Simulation summary

With LAK on r²SCAN geometries, we obtain for an O atom (bonded to 2 Ga and 1 Zn; 2.64 Å from the defect) at an O vacancy with one H 2.1 Å away (charge -1; as H on metal; the missing O was bonded to 1 Ga and 3 Zn; the metals nearest to the vacant site are Ga at 1.7 Å, Zn at 1.8 Å, Zn at 2.0 Å, Zn at 2.6 Å and Zn at 2.7 Å) in amorphous InGaZnO4 (cooled at 270 K/ps) (remark: such values missed their lab check; a learned potential made the glass; it may ionize in a larger cell; metals trap two of the electrons, and in HSE06 such forms are almost never as stable as charge +1; includes a lasting rearrangement of the glass) a quadrupole coupling C_Q of ¹⁷O of -4.22 MHz. Calculations on an O atom (neighbours Ga at 1.83 Å (which has 5 O), Ga at 1.93 Å (6 O), Zn at 2.10 Å (4 O), Ga at 2.12 Å (5 O); 3.88 Å from the defect) at an O vacancy (charge +2; the missing O was bonded to 1 In, 1 Ga and 1 Zn; nearest metals Zn at 2.2 Å, In at 2.4 Å, Ga at 2.7 Å, Ga at 3.2 Å and Ga at 3.8 Å) in In-Ga-Zn oxide (amorphous, 1:4:1 metal atomic ratio) with DFT (r2SCAN) (remark: not checked against measurements; a learned potential made the glass; without the cell's charged background, about 0.2 eV higher per unit of positive charge; with the core hole its sign may differ) yield an initial-state O 1s binding-energy shift (relative to its element's mean in the defect-free film) of 0.71 eV and an initial-state O 1s binding-energy shift (relative to the same atom without the defect) of 0.53 eV. Calculations on HCl adsorbed on the Si-terminated NbSi$_2$(10$\bar{1}$2) surface pre-covered by 13.7 O nm⁻² (supercell area of 1.53 nm²) with rev-vdW-DF2 (remark: this method missed its lab check on clean surfaces; the surface itself rearranges; the layer rearranges into a lower form than its reference; an adsorbed state may be short-lived; only a state on top of the layer, and a chemisorbed one may have been missed; may include a further rebuilding of the surface) yield an adsorption energy (negative if bound) of -0.25 eV. Calculations on a single Ag adatom on 1.5% biaxially tensile-strained Ta(110) with r²SCAN+rVV10 yield a distance to the nearest Ta atom (at the easiest hop's saddle) of 2.71 Å, a height above the clean surface's outermost atom (at the easiest hop's saddle) of 2.22 Å, a Bader charge (at the easiest hop's saddle) of -0.39 e and a magnitude of its Hirshfeld spin moment (at the easiest hop's saddle) of 0.00 μB. With RPBE at r²SCAN's lattice, we obtain for O-site N paired with Zr-site Mg ($\mathrm{N_{O}}$–$\mathrm{Mg_{Zr}}$) in baddeleyite (O$_2$Zr) (charge +2, at a 3-fold site of O, C1 symmetry, local vibrational mode: the highest of 2, mainly a stretch of O-N) (remark: its lab check passed, but had no case like this) a harmonic wavenumber of 1132 cm-1. With DFT-PBEsol, we obtain for the band of the rock of SiH2 bonded to two Si (mixed with the rock of GeH2 bonded to two Si; one mode per cell) at the reacting site before the step H* + H* → H2(g) (with both atoms from the first of two neighbouring top atoms that aren't dimerised (SiH-H and GeH-H); each site atom also has an outer H) on H-capped (001) face of silicon with 2×1 periodicity (2.4 nm² surface cell) (remark: not checked against measurements; less sure, as it couples to atoms that were held) an infrared intensity (per cell, field normal to the surface) of 0.1 km/mol. Calculations on an added F atom (bonded to 1 Ge at 1.78 Å; 0.9 Å into the amorphous HfO2 from the interface) at a Ge dangling bond (backed by three Ge) with added F (charge 0; 0.1 Å into the amorphous HfO2 from the interface) in a stack of HfO2 on Ge(001) with hybrid DFT (HSE06) (remark: one small model of the interface; includes a wider rearrangement of the stack; atoms move off their sites) yield an intrinsic-atomic-orbital (IAO) charge of F (ground state) of -0.54 e. With DFT (r2SCAN), we obtain for GaN (P63mc) with P on 6.25% of the N sites (2.7×10²¹ cm⁻³) (periodic array of neutral dopants, at the undoped r2SCAN lattice, no spin-orbit coupling) (remark: not checked against measurements) a shift of the conduction band edge on doping (aligned at the host's cores) of 0.093 eV, a spectral weight kept by the conduction band edge of 88 % and a share of the conduction band edge on P of 1.1 %. With DLPNO-CCSD(T)/CBS//B3LYP-D4 plus ωB97M-V/SMD solvation, we obtain for Si–C bond cleavage by HF in the low-k organosilicate cluster model Si(OH)$_3$-CH$_3$ in aqueous solution (2 additional explicit water molecules, 1 M etchant, associative mechanism) (remark: this method missed its lab check) a Gibbs energy barrier at 25 °C (largest rise from the reactants or any minimum reached first) of 179.2 kJ/mol and a log10 of the Eyring rate per bond in s⁻¹ (25 °C, 1 mol/L of etchant) of -18.6. With rev-vdW-DF2, we obtain for the reaction CH2CHCH* + O* → CH2CHC* + OH* on Pt(111) (remark: not checked against measurements) a reaction energy (each species adsorbed separately) of -0.08 eV. Calculations on aqueous peracetic acid with HF oxidizing the Ge-Ge bond of the germanium model cluster Ge(GeH$_3$)$_2$(OH)-GeH$_3$ (extra explicit H2O: 3, etchant: 1 M and preassociated, oxidation: multistep) with ωB97M-V/SMD//B3LYP-D4 (remark: this method missed its lab check; the change with temperature is unreliable; probably too high, as this functional overestimates saddles with a long O-O bond; ωB97M-V's barriers for Ge and SiGe are far above those from measured etch rates) yield a Gibbs energy barrier at 80 °C (largest rise from the reactants or any minimum reached first) of 109.6 kJ/mol and a log10 of the Eyring rate per bond in s⁻¹ (80 °C, 1 mol/L of preassociated etchant) of -3.3. Calculations on GaSb (F-43m) with C on 6.25% of the Sb sites (1.1×10²¹ cm⁻³) (periodic array of neutral dopants, at the undoped r2SCAN+rVV10 lattice, no spin-orbit coupling) with TASK on r²SCAN geometries (remark: the same calculation in HSE06 missed its lab check) yield a rise of the absorption edge (undoped host with as many holes in rigid bands) of 0.732 eV, an optical effective mass (undoped host with as many holes in rigid bands) of 0.334 m_e and a unscreened plasma energy (undoped host with as many holes in rigid bands) of 2.13 eV. Calculations on a Zn atom (bonded to 5 O; 3.78 Å from the defect) at interstitial H (charge -1; as a hydroxyl; nearest metals Ga at 2.3 Å, Zn at 2.4 Å, Ga at 2.6 Å, Ga at 2.7 Å and Zn at 2.8 Å) in gallium zinc oxide (amorphous, 1 Ga per 2 Zn) with DFT (r2SCAN) (remark: such values missed their lab check; a learned potential made the glass; it may ionize in a larger cell; metals trap two of the electrons, and in HSE06 such forms are almost never as stable as charge +1) yield a quadrupole coupling C_Q of ⁶⁷Zn of 13.4 MHz and a field-gradient asymmetry η of 0.46. With HSE06-D3(BJ)//r²SCAN+rVV10 with a CCSD(T) cluster correction, we obtain for the etch step (*O)3Si(OH) + HCl(g) → (*O)3SiCl + H2O(g) (HCl replacing OH) on a-SiO$_2$ with 2.1 OSiMe3/nm² and 2.1 OH/nm² (scission of the 1.62 Å bond at the Si with starting Si-O bonds of 1.60, 1.61, 1.62 and 1.65 Å, in-plane cell area 1.45 nm²) (remark: r2SCAN+rVV10 missed its lab check on barriers; one patch of a glass that a learned potential made; one site of one small amorphous model) an activation barrier (from the adsorbed state) of 1.37 eV, a transition-state energy (relative to the separated reactants) of 1.15 eV, a reverse barrier (from the adsorbed products) of 0.59 eV and an overall barrier (largest rise from any state to a later one, desorption included) of 1.37 eV. With rev-vdW-DF2, we obtain for Ir(CH$_2$CHCH)(CO)$_3$ adsorbed on the Ir (100) facet a shortest bond from adsorbate Ir to surface Ir of 2.71 Å, a shortest bond from adsorbate C to surface Ir of 2.00 Å, a longest Ir-C bond length within the adsorbate of 2.16 Å, a longest C-C bond length within the adsorbate of 1.49 Å and a longest C-O bond length within the adsorbate of 1.18 Å. Calculations on tetragonal AlTi (space group P4/mmm) (L1₀, hydrostatic tensile stress) with RPBE (remark: not checked against measurements) yield an ideal hydrostatic tensile strength (first peak of the true stress) of 19.0 GPa and an engineering mean linear strain at the peak stress of 16 %.